First-principles data

- Sc$_{4}$C$_{3}$ (I-43d), Ta-on-Sc substitution (TaSc), site fraction 1/16: DFT-r2SCAN lattice constant a 7.191 Å, mean distance from the doped site to its 3 nearest neighbours 2.141 Å, change in volume per atom -1.151 %
- MnBiO4 (Cmmm), Cd substituting for Mn, 1 in 4: OFR2 density of states within about 0.4 eV of the Fermi level 0.193 states/eV per atom, spin polarisation near the Fermi level 14.82 %, net spin moment of the cell 9.407 μB, largest spin moment on one atom 3.164 μB
- TlHSnF$_{6}$ (P1), neutral missing Tl atom (VTl), calculated in a cell of 36 atoms: DFT (LDA) net spin moment of the cell 1 μB, largest spin moment on one atom 0.436 μB
- CoSc$_{7}$Cl$_{12}$ (R-3), neutral Co antisite on the Cl site (CoCl) (site 1 of 2), calculated in a cell of 40 atoms: DFT-r2SCAN mean outward shift of the defect site's first shell of neighbours 0.073 Å, largest shift of a host atom 0.213 Å
- VMo$_{3}$S$_{6}$Se$_{2}$ (P-6m2), neutral H interstitial (H$_{i}$), calculated in a cell of 36 atoms: TM (remark: doubtful: the moment doesn't fit the electron count, so bands are partly filled on this k-mesh) net spin moment of the cell 1.429 μB, largest spin moment on one atom 0.451 μB
- NiTa2O6 (P42/mnm), C substituting for Ni, 1 in 4: DFT-r2SCAN net spin moment of the cell 6 μB, largest spin moment on one atom 1.708 μB
- Sn$_{4}$InAl$_{3}$Ba$_{4}$H$_{4}$ (P3m1): DFT-HSE06 density 5.101 g/cm³, mean distance to the nearest neighbour 2.249 Å, lattice constant a 9.261 Å, lattice constant c 5.365 Å, mean distance from In to its nearest neighbour 1.950 Å, mean distance from Al to its nearest neighbour 1.721 Å
- V2MoAu (P4/nmm): PET-OMat-S (machine-learned potential) energy of formation -0.07 eV/atom
- (001)-oriented Bi$_{3}$Te$_{2}$Se$_{2}$ surface (C2/m), 14.8 Å slab: DFT-r2SCAN work function 4.03 eV
- In$_{5}$NP$_{3}$As (Cm): DFT-PBEsol (remark: without LO-TO splitting) top optical phonon 492 cm-1
- Ge11Si5 (R3m), Al substituting for Ge (site 8 of 11), 3.03% Al: DFT-r2SCAN lattice constant a 3.959 Å, lattice constant c 77.51 Å, mean distance from the doped site to its 4 nearest neighbours 2.444 Å, change in volume per atom 0.271 %
- (100)-oriented GaRh$_{2}$V surface (I4/mmm), 7.8 Å slab: PBEsol+DMFT largest lasting moment of a d shell in the paramagnet 2.092 μB, largest instantaneous moment of a d shell 2.605 μB
- AcLi$_{3}$As$_{2}$ (C2/m): DFT-HSE06 calculated band gap 1.10 eV
- Al$_{2}$In (P-3m1): DFT (LDA) volume 19.1 Å³/atom
- YKTe$_{4}$ (P4/nbm): DFT-r2SCAN bulk modulus 29 GPa
- Ga$_{2}$Sr$_{4}$SiGeN$_{2}$ (Pm): DFT-r2SCAN elastic Debye temperature 334.1 K
- GaTi$_{6}$C (R-3), P-on-C substitution (PC), site fraction 1/4: DFT-r2SCAN substitution energy 1.05 eV
- MoCr$_{4}$V$_{4}$ (Cm): SevenNet-l3i5 (machine-learned potential) volume 12.7 Å³/atom
- Al$_{8}$Cu$_{5}$CoNi$_{2}$ (Amm2): DFT-r2SCAN density 5.976 g/cm³, mean distance to the nearest neighbour 2.493 Å, lattice constant a 5.864 Å, lattice constant b 5.818 Å, lattice constant c 11.57 Å, mean distance from Cu to its 8 nearest neighbours 2.538 Å
- Sc5AgSe4S4 (Imm2): DFT (LDA) (remark: doubtful: it includes the strain energy of another functional's geometry) energy of mixing from Sc5AgS8 and Sc5AgSe8 in the F-43m structure 2.190 meV/atom
- CuSn2 (Fm-3m), Ga substituting for Sn, 1 in 16: optB88-vdW (remark: doubtful: it includes the strain energy of another functional's geometry) substitution energy -0.15 eV
- Pd$_{11}$SiIn$_{4}$ (Cm), closely spaced impurity pair: DFT-r2SCAN density of states within about 0.4 eV of the Fermi level 0.347 states/eV per atom
- CuBiSrS$_{3}$ (Cmcm): DFT-r2SCAN volume 22.7 Å³/atom
- La2RhZn3 (Pmm2): DFT-HSE06 density of states within about 0.4 eV of the Fermi level 0.617 states/eV per atom